Within r2SCAN ΔSCF, a Ga atom (with a share of the trapped electrons; neighbours O at 1.81, 1.83 and 1.96 Å; nearest metal Ga at 2.60 Å; 1.56 Å from the defect) at an O vacancy (charge 0; the missing O was bonded to 2 Ga and 1 Zn; nearest metals Ga at 1.6 Å, Ga at 1.6 Å, Zn at 2.0 Å, Zn at 3.8 Å and In at 3.8 Å) in InGaZnO4 in the amorphous state (remark: not checked against measurements; a learned potential made the glass) is found to have a ΔBE(Ga 2p) relative to the Ga mean in the defect-free film of -0.05 eV.